Simulation summary

Task: estimate the r2SCAN+rVV10 result for triclinic C36H42O2 (space group No. 2).
Answer: zz component of the O electric-field-gradient tensor in its principal axis system 16.9 ×10²¹ V/m², quadrupole asymmetry parameter for oxygen 0.48, O NQCC (absolute value) 10.4 MHz and O NQR frequency ν_NQR (highest line) 3.01 MHz

Q: What does r2SCAN+U give for Co5V2O8(OH)4 (space group C2/m)?
A: The magnetic polarization J is 0.16 T.

Q: What does r²SCAN give for orthorhombic Rh5VZr2 (space group No. 55)?
A: The V magnetic moment is 0.49 Bohr magnetons.

Task: estimate the r²SCAN result for monoclinic CuCoLa (space group No. 14).
Answer: magnetization M 0.00 μB per atom

Task: estimate the r²SCAN result for trigonal Pu2NaK3O9 (space group No. 164).
Answer: energy above the ground-state hull 47 meV per atom, cohesive energy of the solid 4.68 eV per atom, ρ_calc 5.60 g/cc and ΔEf with SOC -2.379 eV per atom

Q: What does r²SCAN give for Pd6BBi2 (space group Fm-3m)?
A: The formation enthalpy is -0.23 eV per atom.

Q: What does r²SCAN give for trigonal Al8MgY3 (space group No. 156)?
A: The Y 4d orbital occupancy per atom is 2.3, the yttrium 4d band centre (filled states only, Fermi level at zero) is -1.98 eV, the Al 3p orbital occupancy per atom is 2.3 and the aluminum 3p band centre (filled states only, Fermi level at zero) is -3.32 eV.

Task: estimate the r²SCAN result for monoclinic HoDyK2O4 (space group No. 10).
Answer: average electron effective mass 0.69 mₑ

Q: What does r²SCAN give for orthorhombic Fe5B6 (space group No. 65)?
A: The Bader partial charge averaged over Fe sites is 0.58 e and the Bader partial charge averaged over B sites is -0.48 e.

Task: estimate the r²SCAN result for Cr3Co3B8 (space group Pmm2).
Answer: V/N 7.6 Å³/atom

Task: estimate the r²SCAN result for cubic AlMgF6 (space group No. 225).
Answer: Bader partial charge averaged over Mg sites 1.81 e, Bader partial charge averaged over Al sites 2.65 e and Bader partial charge averaged over F sites -0.74 e

Q: What does r2SCAN+U give for LaTiF6 (space group Immm)?
A: The Ti NQCC (absolute value) is 54.8 MHz and the Ti NQR frequency ν_NQR (highest line) is 11.7 MHz.

Task: estimate the r2SCAN+rVV10 shifted to the HSE06 gap result for monoclinic C12H16B2Mg (space group No. 14).
Answer: absorption threshold for vertical transitions at α = 1 μm⁻¹ 4.25 eV, computed absorption edge offset above Eg 0.14 eV, absorption threshold for vertical transitions at α = 10 μm⁻¹ 4.34 eV, direct contribution to the absorption coefficient at 589 nm 0.00 per μm and η_max of an ideal 0.5 μm thick solar cell (direct transitions only) 0.0 %

Task: estimate the r²SCAN result for CaPd3Si2 (space group P6/mmm).
Answer: bandwidth of hyperbolic dispersion 0.00 eV and mean interband ε″ (800–2500 nm) 29

Task: estimate the r²SCAN result for monoclinic Cu2IrLa2 (space group No. 12).
Answer: Re(ε) at 633 nm 0.01 and imaginary relative permittivity (2nk) at 633 nm 19

Q: What does r²SCAN give for monoclinic CoTa5 (space group No. 12)?
A: The V/N is 16.9 Å³/atom.

Q: What does r²SCAN give for NiRh2 (space group Pmmm)?
A: The dNN(Ni–Ni) is 2.53 angstrom and the dNN(Rh–Rh) is 2.58 angstrom.

Task: estimate the r²SCAN result for tetragonal Pt4Ni4Mn (space group No. 139).
Answer: modulus of the Mn atomic spin moment with SO coupling 3.67 Bohr magnetons, modulus of the Ni atomic spin moment with SO coupling 0.87 Bohr magnetons, modulus of the Pt atomic spin moment with SO coupling 0.27 Bohr magnetons and net spin magnetisation including spin-orbit coupling 7.96 μB per formula unit

Q: What does r²SCAN give for Ti3NbIn2 (space group P-3m1)?
A: The mean interband ε″ (800–2500 nm) is 36.

Task: estimate the HSE06 result for triclinic RuRhLa2O8 (space group No. 2).
Answer: computed minimum direct band gap 1.28 eV

Task: estimate the r2SCAN+U result for tetragonal CoAcSr2O5 (space group No. 140).
Answer: V/N 14.7 Å³/atom

Q: What does r2SCAN+rVV10 give for KBrF (space group I4/mmm)?
A: The average electron effective mass is 1.40 mₑ.

Task: estimate the r²SCAN result for tetragonal ZnAu4PdMg2 (space group No. 123).
Answer: DOS at the Fermi level (SOC included) 0.32 per eV per atom

Q: What does HSE06 give for NaAl11O17 (space group R3m)?
A: The computed Eg is 6.37 eV.
As measured, NaAl11O17 (β-alumina, P63/mmc) has a band gap of 6.0 eV.